DFT results

We ran r²SCAN+D3(BJ)-ATM on MgCd2Zn2Se5 [R3m] and found that its hole mass (harmonic mean over directions) is 0.392 m_e.
When the point defect Sn_Bi (site 2 of 2) in Sr3BiO6 [R-3] (1 in 4) is calculated with HSE (remark: doubtful: it includes the strain energy of another functional's geometry), the substitution energy is 0.20 eV.
When the point defect Sb_Si in silicon disulfide (SiS2) [P21/c] (1 in 12) is calculated with LDA, the net spin moment of the cell is 1 μB and the largest spin moment on one atom is 0.282 μB.
We ran GGA-PBEsol on a neutral N vacancy (site 1 of 6) in TiVW4N6 [Pm] (24-atom cell) and found that its density of states within about 0.4 eV of the Fermi level is 0.347 states/eV per atom.